Simulation summary

4H-SiC (P63mc), Se on C's site, 4H polytype, hexagonal (h) C site, neutral, 1e20 defects/cm³ by HSE06 (partly with r2SCAN force constants) + T-matrix and Boltzmann transport (remark: the same calculation in r2SCAN missed its lab check; from a small supercell, whose images affect the defect strongly) -> mean phonon-defect scattering rate at 2 THz (mass perturbation only) 0.47 ns⁻¹, mean phonon-defect scattering rate at 3 THz (mass perturbation only) 3.1 ns⁻¹, mean phonon-defect scattering rate at 4 THz (mass perturbation only) 15 ns⁻¹, mean phonon-defect scattering rate at 6 THz (mass perturbation only) 240 ns⁻¹, mean phonon-defect scattering rate at 8 THz (mass perturbation only) 110 ns⁻¹, mean phonon-defect scattering rate at 12 THz (mass perturbation only) 64 ns⁻¹
bixbyite indium oxide (Ia-3), phosphorus substituting for oxygen, q = +5, P relaxed off-site to a vacancy–interstitial-like geometry, no electron–phonon scattering, defect density 1e20 cm⁻³ by r2SCAN + T-matrix and Boltzmann transport (remark: this method missed its lab check on dopants that give free carriers; rough, as an atom is too loosely held to be harmonic) -> mean phonon-defect scattering rate at 0.5 THz (mass perturbation only) 0.00026 ns⁻¹, mean phonon-defect scattering rate at 1 THz (mass perturbation only) 0.0041 ns⁻¹, mean phonon-defect scattering rate at 1.5 THz (mass perturbation only) 0.020 ns⁻¹, mean phonon-defect scattering rate at 2 THz (mass perturbation only) 0.065 ns⁻¹, mean phonon-defect scattering rate at 3 THz (mass perturbation only) 0.24 ns⁻¹, mean phonon-defect scattering rate at 4 THz (mass perturbation only) 0.32 ns⁻¹
GaP (gallium phosphide), tin substituting for gallium, defect charge +1, concentration 1e20 cm⁻³, carrier-phonon scattering not included by r2SCAN + T-matrix and Boltzmann transport (remark: this method missed its lab check on dopants that give free carriers) -> mean phonon-defect scattering rate at 0.5 THz (mass perturbation only) 0.0047 ns⁻¹, mean phonon-defect scattering rate at 1 THz (mass perturbation only) 0.093 ns⁻¹, mean phonon-defect scattering rate at 1.5 THz (mass perturbation only) 0.72 ns⁻¹, mean phonon-defect scattering rate at 2 THz (mass perturbation only) 5.2 ns⁻¹, mean phonon-defect scattering rate at 3 THz (mass perturbation only) 32 ns⁻¹
alpha-alumina, lithium substituting for aluminum, defect charge -2, concentration 1e20 cm⁻³, carrier-phonon scattering not included by HSE06 (partly with r2SCAN force constants) + T-matrix and Boltzmann transport (remark: the same calculation in r2SCAN missed its lab check on dopants that give free carriers) -> mean phonon-defect scattering rate at 2 THz (mass perturbation only) 0.038 ns⁻¹, mean phonon-defect scattering rate at 3 THz (mass perturbation only) 0.19 ns⁻¹, mean phonon-defect scattering rate at 4 THz (mass perturbation only) 0.62 ns⁻¹, mean phonon-defect scattering rate at 6 THz (mass perturbation only) 3.4 ns⁻¹, mean phonon-defect scattering rate at 8 THz (mass perturbation only) 15 ns⁻¹, mean phonon-defect scattering rate at 12 THz (mass perturbation only) 23 ns⁻¹
beta-Si3N4 (P63/m), As on N's site, 6h N site, charge +2, As relaxed off the site, like an interstitial beside a vacancy, no free-carrier scattering, 1e20 defects/cm³ by PBEsol (partly with r2SCAN force constants) + T-matrix and Boltzmann transport (remark: the same calculation in r2SCAN missed its lab check on dopants that give free carriers; this method makes the pure crystal's conductivity far too high) -> mean phonon-defect scattering rate at 2 THz (mass perturbation only) 1.1 ns⁻¹, mean phonon-defect scattering rate at 3 THz (mass perturbation only) 15 ns⁻¹, mean phonon-defect scattering rate at 4 THz (mass perturbation only) 130 ns⁻¹, mean phonon-defect scattering rate at 6 THz (mass perturbation only) 100 ns⁻¹, mean phonon-defect scattering rate at 8 THz (mass perturbation only) 71 ns⁻¹, mean phonon-defect scattering rate at 12 THz (mass perturbation only) 52 ns⁻¹
α-gallium oxide (R-3c), fluorine substituting for oxygen, defect charge +1, concentration 1e20 cm⁻³, carrier-phonon scattering not included by PBEsol (partly with r2SCAN force constants) + T-matrix and Boltzmann transport (remark: the same calculation in r2SCAN missed its lab check on dopants that give free carriers) -> mean phonon-defect scattering rate at 1.5 THz (mass perturbation only) 0.00045 ns⁻¹, mean phonon-defect scattering rate at 2 THz (mass perturbation only) 0.0014 ns⁻¹, mean phonon-defect scattering rate at 3 THz (mass perturbation only) 0.0063 ns⁻¹, mean phonon-defect scattering rate at 4 THz (mass perturbation only) 0.012 ns⁻¹, mean phonon-defect scattering rate at 6 THz (mass perturbation only) 0.011 ns⁻¹, mean phonon-defect scattering rate at 8 THz (mass perturbation only) 1.8 ns⁻¹
wurtzite ZnO (P63mc), Bi on Zn's site, charge +1, no free-carrier scattering, 1e20 defects/cm³ by r2SCAN + T-matrix and Boltzmann transport (remark: this method missed its lab check on dopants that give free carriers) -> mean phonon-defect scattering rate at 1.5 THz (mass perturbation only) 14 ns⁻¹, mean phonon-defect scattering rate at 2 THz (mass perturbation only) 110 ns⁻¹, mean phonon-defect scattering rate at 3 THz (mass perturbation only) 29 ns⁻¹, mean phonon-defect scattering rate at 4 THz (mass perturbation only) 27 ns⁻¹
GaAs (gallium arsenide), hafnium substituting for gallium, defect charge +1, concentration 1e20 cm⁻³, carrier-phonon scattering not included by r2SCAN + T-matrix and Boltzmann transport (remark: this method missed its lab check on dopants that give free carriers) -> mean phonon-defect scattering rate at 0.5 THz (mass perturbation only) 0.029 ns⁻¹, mean phonon-defect scattering rate at 1 THz (mass perturbation only) 0.76 ns⁻¹, mean phonon-defect scattering rate at 1.5 THz (mass perturbation only) 14 ns⁻¹, mean phonon-defect scattering rate at 2 THz (mass perturbation only) 59 ns⁻¹, mean phonon-defect scattering rate at 3 THz (mass perturbation only) 22 ns⁻¹, mean phonon-defect scattering rate at 4 THz (mass perturbation only) 7.5 ns⁻¹
zinc-blende GeSi (F-43m), bismuth substituting for silicon, ordered host, 1×10²⁰ defects per cm³ in charge state +1, excluding free-carrier scattering by HSE06 (partly with r2SCAN force constants) + T-matrix and Boltzmann transport (remark: the same calculation in r2SCAN missed its lab check on dopants that give free carriers; from a small supercell, whose images affect the defect strongly; the real, disordered material conducts heat much less well) -> mean phonon-defect scattering rate at 0.5 THz (mass perturbation only) 0.064 ns⁻¹, mean phonon-defect scattering rate at 1 THz (mass perturbation only) 1.4 ns⁻¹, mean phonon-defect scattering rate at 1.5 THz (mass perturbation only) 17 ns⁻¹, mean phonon-defect scattering rate at 2 THz (mass perturbation only) 230 ns⁻¹, mean phonon-defect scattering rate at 3 THz (mass perturbation only) 55 ns⁻¹, mean phonon-defect scattering rate at 4 THz (mass perturbation only) 40 ns⁻¹